DFT results

compound	symmetry	theory	shear modulus [GPa]	Young's modulus of elasticity [GPa]	ν	mass density [g/cm³]	bulk modulus B [GPa]	universal anisotropy index A^U
Rh2PdIn3	P4/mmm, no. 123	r2SCAN meta-GGA	47.7	130	0.36	10.8	157	1.9
ErMn2Ge2	I4/mmm, no. 139	r2SCAN meta-GGA	49.2	124	0.26	7.91	87.0	0.01
Y3Cu2Si4	C2/m, no. 12	r2SCAN meta-GGA	73.1	178	0.22	5.00	102	0.21
La2IrPdSi4	Amm2	r2SCAN meta-GGA	56.1	146	0.30	7.30	120	0.13